* ordered ZrS₁.₅Se₀.₅ (P3m1), substitutional iodine impurity at the sulfur site (I_S) (site 1 of 3), 1 of 12 replaced: PET-OMat-S+D3(BJ) (machine-learned potential) substitution energy 0.43 eV
* NbMoS₄ (P-6m2), substitutional indium impurity at the niobium site (In_Nb), 1 of 4 replaced: SevenNet-0 (machine-learned potential) (remark: doubtful: it includes the strain energy of another functional's geometry) substitution energy 3.42 eV
* ordered Zr₀.₅Ti₀.₅Si₂ (Amm2), substitutional aluminum impurity at the silicon site (Al_Si) (site 4 of 4), 1 of 20 replaced: r2SCAN meta-GGA substitution energy -0.06 eV
* BaSrTi₂O₆ (Cm), substitutional calcium impurity at the barium site (Ca_Ba), 1 of 4 replaced: DFT (PBEsol) substitution energy 0.23 eV
* YPdAl (P31m), Li substituting for Pd (9-fold site), 1 in 9: PET-OMat-S (machine-learned potential) (remark: doubtful: it relaxed to a cell whose proportions differ from the given one's by over 8%) substitution energy 2.09 eV
* ordered Sn₀.₂₅Ge₀.₁₂₅Si₀.₆₂₅ (Cmm2), substitutional arsenic impurity at the silicon site (As_Si) (site 3 of 3), 1 of 20 replaced: r2SCAN meta-GGA (remark: doubtful: it includes the strain energy of another functional's geometry) substitution energy 0.29 eV
* GeSi₅ (C2/m), substitutional bismuth impurity at the germanium site (Bi_Ge), 1 of 6 replaced: optB86b-vdW (remark: doubtful: it includes the strain energy of another functional's geometry) substitution energy 1.51 eV
* A15 Nb3Al (Pm-3n), Sn substituting for Al, 1 in 8: DFT (PBEsol) substitution energy -0.12 eV
* ordered Si₂.₅Ge₁.₅C (C2), substitutional bismuth impurity at the germanium site (Bi_Ge) (site 1 of 2), 1 of 9 replaced: PBE+D3(BJ) (remark: doubtful: it includes the strain energy of another functional's geometry) substitution energy 2.11 eV
* GaAl₂Sb₃ (Imm2), substitutional tin impurity at the antimony site (Sn_Sb) (next to 2 Al and 2 Ga), 1 of 15 replaced: PBE+D3(BJ) (remark: doubtful: it includes the strain energy of another functional's geometry) substitution energy 0.90 eV
* ordered GaP₀.₂₅As₀.₇₅ (P3m1), substitutional tin impurity at the gallium site (Sn_Ga) (site 3 of 4), 1 of 16 replaced: MACE-MPA-0+D3(BJ) (machine-learned potential) substitution energy 0.74 eV
* ordered Sn₀.₁Si₀.₄Ge₀.₅ (Cm), substitutional boron impurity at the silicon site (B_Si) (site 4 of 4), 1 of 12 replaced: r2SCAN meta-GGA substitution energy 0.90 eV
* Hf4ZrN5 (C2/m), C substituting for N (site 3 of 3), 1 in 15: r2SCAN meta-GGA (remark: doubtful: it includes the strain energy of another functional's geometry) substitution energy 1.07 eV
* ordered W₀.₅Mo₀.₅S₂ (R3m), substitutional arsenic impurity at the sulfur site (As_S) (site 3 of 4), 1-in-16 doping, with +1% equibiaxial strain parallel to (0001): PET-MAD-S 1.6+D3(BJ) (machine-learned potential) substitution energy 1.71 eV
* GeSb₂Te₄ (R-3m), substitutional arsenic impurity at the tellurium site (As_Te) (next to 3 Sb and 3 Te), 1 of 16 replaced: DFT (PBEsol) substitution energy 0.02 eV
* In₃AsSb₂ (P3m1), substitutional magnesium impurity at the indium site (Mg_In) (next to 1 As and 3 Sb), 1 of 12 replaced: MACE-MPA-0 (machine-learned potential) substitution energy -0.29 eV
* CuPt-ordered Ga₀.₅Al₀.₅As, substitutional silicon impurity at the arsenic site (Si_As) (next to 1 Al and 3 Ga), 1 of 14 replaced: PBE+D3(BJ) (remark: doubtful: it includes the strain energy of another functional's geometry) substitution energy 1.62 eV
* ordered In₀.₂Al₀.₈Sb (Cm), substitutional sulfur impurity at the antimony site (S_Sb) (site 2 of 5), 1 of 15 replaced: r2SCAN meta-GGA (remark: doubtful) substitution energy 0.17 eV
* C15 MgZn2 (Fd-3m), Sc substituting for Mg, 1 in 8: PET-MAD-S 1.6 (machine-learned potential) substitution energy -0.84 eV
* Co₂ZrSi₂ (I4/mmm), substitutional gallium impurity at the silicon site (Ga_Si), 1 of 10 replaced: DFT (PBEsol) substitution energy 1.29 eV
* Th₃In₅ (Cmcm), substitutional lead impurity at the indium site (Pb_In) (site 2 of 3), 1 of 20 replaced: MACE-MPA-0 (machine-learned potential) substitution energy 0.23 eV
* Al (Fm-3m), substitutional gallium (Ga_Al), 1 of 27 replaced: MACE-MPA-0 (machine-learned potential) substitution energy 0.06 eV
* ScNbIr6B (F-43m), Sn substituting for Nb, 1 in 4: PET-MAD-S 1.6 (machine-learned potential) substitution energy 1.42 eV
* HgMg4ZnS4Se2 (Cm), N substituting for S (site 1 of 4), 1 in 8: SevenNet-0 (machine-learned potential) substitution energy 2.66 eV